DFT results

Formula & Space group & Method & Theoretical density [g cm⁻³] & Mean nearest-neighbour (NN) spacing [Å] & Unit-cell parameter a [Å] & Unit-cell parameter b [Å] & c [Å] & Nb-site bond length averaged over the 14 nearest neighbours [Å] \\
\hline
orthorhombic GaAlNb$_6$ & #38 & DFT-r2SCAN & 7.855 & 2.775 & 4.697 & 6.171 & 9.543 & 3.017 \\